With r²SCAN, we obtain for Sn<sub>8</sub>Cd<sub>4</sub>Be<sub>3</sub>RuP<sub>16</sub> (I-4, No. 82) a theoretical bandgap of 0.00 eV.
With r²SCAN, we obtain for GdBN<sub>2</sub> (R-3c, No. 167) a theoretical bandgap of 2.71 eV.
In the lab, Sn2Nb2O7 (pyrochlore, Fd-3m) shows a band gap of 2.4 eV. Calculations on Sn2Nb2O7 (C2/m) with HSE yield a theoretical bandgap of 2.85 eV.
As measured, ZnO (F-43m) has a band gap of 3.27 eV (zinc blende). Calculations on ZnO (F-43m, No. 216) with an optimally tuned hybrid with spin-orbit coupling yield a theoretical bandgap of 3.02 eV.
Calculations on Y4AgTe (P21/m) with r2SCAN+rVV10 yield a theoretical bandgap of 0.00 eV.
With r²SCAN, we obtain for Ga<sub>2</sub>Co<sub>2</sub>Ge (P-3m1, No. 164) a theoretical bandgap of 0.00 eV.
With r2SCANh, we obtain for Sn<sub>3</sub>Ba<sub>2</sub>O<sub>8</sub> (C2/m, No. 12) a theoretical bandgap of 3.73 eV.
With HSE, we obtain for ZnPrSbO (P4/nmm, No. 129) (remark: 4f levels left out) a theoretical bandgap of 0.78 eV.
With HSE, we obtain for La3NbO4Br6 (P63/m) a theoretical bandgap of 3.42 eV.
With HSE, we obtain for Be<sub>4</sub>CdTe<sub>5</sub> (I-4m2, No. 119) a theoretical bandgap of 2.48 eV.
With HSE, we obtain for CdCu<sub>2</sub>SiSe<sub>2</sub>S<sub>2</sub> (C2, No. 5) a theoretical bandgap of 1.91 eV.
With r2SCANh, we obtain for CaPb7Zr4Ti4O24 (Fmm2) a theoretical bandgap of 3.36 eV.
Calculations on MoBe<sub>35</sub>O<sub>36</sub> (P3m1, No. 156) with HSE yield a theoretical bandgap of 2.62 eV.
Calculations on cubic perovskite NbBaO<sub>3</sub> (Pm-3m, No. 221) with r2SCAN+rVV10 yield a theoretical bandgap of 0.00 eV.
Calculations on MgTe<sub>2</sub>O<sub>5</sub> (Pbcn, No. 60) with HSEsol yield a theoretical bandgap of 3.29 eV.
Calculations on TbSO<sub>3</sub>Cl (Pnma, No. 62) with HSE (remark: 4f levels left out) yield a theoretical bandgap of 6.30 eV.
Calculations on Ga<sub>2</sub>Mn<sub>3</sub>O<sub>8</sub> (C2/m, No. 12) with HSE yield a theoretical bandgap of 2.48 eV.
With HSE, we obtain for Dy<sub>4</sub>Te<sub>3</sub>S<sub>4</sub> (C2/m, No. 12) (remark: 4f levels left out) a theoretical bandgap of 2.07 eV.
With DD-r2SCANH with spin-orbit coupling, we obtain for YRbBr<sub>4</sub> (C2/c, No. 15) a theoretical bandgap of 7.16 eV.
Calculations on InMg<sub>2</sub>CuSe<sub>4</sub> (Pmn2<sub>1</sub>, No. 31) with HSE yield a theoretical bandgap of 1.89 eV.
Experiment gives AlCa3Sb3 (Pnma) a band gap of 0.65 eV. With HSE, we obtain for AlCa<sub>3</sub>Sb<sub>3</sub> (Pnma, No. 62) a theoretical bandgap of 0.81 eV.
With HSE, we obtain for AgCuAl2Te4 (silver copper aluminum telluride) (I-4) a theoretical bandgap of 2.08 eV.
With G0W0 with spin-orbit coupling, we obtain for CdBeGe<sub>2</sub>P<sub>4</sub> (I-4, No. 82) a theoretical bandgap of 1.77 eV.
Calculations on Be<sub>2</sub>Ge<sub>2</sub>As<sub>3</sub>P (C2, No. 5) with r²SCAN yield a theoretical bandgap of 0.93 eV.